- tetragonal LiMg2MnTe4 (#121): DFT-PBE cell volume per atom 32.5 Å³ per atom